Calculated properties

## LaPt (Pnma)
r2SCAN meta-GGA results
electric field gradient Vzz at La: 7.04 ×10²¹ V/m²
EFG asymmetry parameter η at the La site: 0.49
La quadrupolar coupling magnitude: 35.1 MHz
highest-frequency La NQR line: 7.33 MHz